DFT results

Formula  Space group  Case  Theory  Remark  γ_surf [J/m²]
Sr2PtNiO6  R-3  (11-20) surface, 11.1 Å film  r²SCAN  -  1.19
YbAu2  I4/mmm, no. 139  (110) surface, 12.9 Å thick  HSE  doubtful: it includes the strain energy of another functional's geometry  0.57
CuBiO2  C2/m, no. 12  (010) surface, 9.0 Å thick  r²SCAN  -  0.41
PdCuZnAl  P4mm, no. 99  (110) surface, 12.9 Å thick  HSE  doubtful: it includes the strain energy of another functional's geometry  1.21
Pt3Cu2In  Cmmm, no. 65  (010) surface, 18.1 Å thick  HSE  doubtful: it includes the strain energy of another functional's geometry  1.42
BaYZn2Ge2  P-3m1, no. 164  (11-20) surface, 6.4 Å thick  HSE  doubtful: it includes the strain energy of another functional's geometry  0.90
Ti3Zn2Ga  P4/mmm  (110) surface, 5.9 Å film  SevenNet-l3i5 (machine-learned potential)  -  1.36
Mg2PbS3  P-3m1, no. 164  (11-20) surface, 9.5 Å thick  PET-OMat-S (machine-learned potential)  -  0.61
CrNi5Zn4  P4/mmm, no. 123  (110) surface, 7.3 Å thick  HSE  doubtful: it includes the strain energy of another functional's geometry  1.74
La3Rh4Ga2  C2/m, no. 12  (010) surface, 6.3 Å thick  GGA-PBEsol  -  1.29
NiPtBi2  P-3m1, no. 164  (11-20) surface, 10.7 Å thick  PET-OMat-S (machine-learned potential)  -  0.62
Pt6Ni5Si  Cmmm, no. 65  (010) surface, 17.3 Å thick  r²SCAN+rVV10  -  2.64
Sc2Se3  P21/m  (100) surface, 13.0 Å film  PET-OMAD-S (machine-learned potential)  -  0.66
CdHgZnSe3  Cm, no. 8  (010) surface, 6.3 Å thick  r²SCAN  -  0.33
La2RhSn4  Amm2, no. 38  (110) surface, 6.5 Å thick  r²SCAN  -  0.80
Rb2ZrCl4Br2  C2/m  (010) surface, 10.9 Å film  optPBE-vdW  doubtful: it includes the strain energy of another functional's geometry  0.19
AgIn2AsSe2  I-4m2  (100) surface, 6.4 Å film  PET-OMAD-S (machine-learned potential)  -  0.47
TiCu2Al4  R3m, no. 160  (11-20) surface, 7.0 Å thick  r²SCAN  -  1.29
Cd3Se2Te  Imm2, no. 44  (010) surface, 13.2 Å thick  DFT-LDA  doubtful: it includes the strain energy of another functional's geometry  0.41
Sr2SnS3  C2/c, no. 15  (001) surface, 15.9 Å thick  PET-OMat-S (machine-learned potential)  -  0.39
Ba3Au  Cmcm, no. 63  (110) surface, 12.6 Å thick  GGA-PBEsol  -  0.48
Ga3N2P  Imm2, no. 44  (100) surface, 8.5 Å thick  BEEF-vdW  doubtful: it includes the strain energy of another functional's geometry  0.97
LaRhNiP2  P4/nmm, no. 129  (100) surface, 8.1 Å thick  HISS  doubtful: it includes the strain energy of another functional's geometry  1.06
Cs4PtO4  C2/m  (010) surface, 6.6 Å film  SG4  doubtful: it includes the strain energy of another functional's geometry  0.30
LaCuGe2  Cmcm, no. 63  (001) surface, 6.3 Å thick  PET-MAD-S 1.6 (machine-learned potential)  -  0.97
YNi2Zn4  P42/mnm  (001) surface, 6.0 Å film  r²SCAN  -  1.49
Pd2SeS3  P21, no. 4  (100) surface, 17.3 Å thick  r²SCAN  -  0.60
IrCu  P4/nmm, no. 129  (100) surface, 10.8 Å thick  r²SCAN+SOC  doubtful: it includes the strain energy of another functional's geometry  2.54
PuPd2Si2  I4/mmm, no. 139  (100) surface, 8.1 Å thick  MACE-MPA-0 (machine-learned potential)  not the ground state  1.33
Ba2GeO2S2  P21/m, no. 11  (010) surface, 6.1 Å thick  r²SCAN  -  0.37
CaCuBi  Pnma, no. 62  (010) surface, 6.9 Å thick  GGA-PBEsol  -  0.79
BaCuBi  I41md, no. 109  (110) surface, 8.3 Å thick  DFT-LDA  doubtful: it includes the strain energy of another functional's geometry  0.74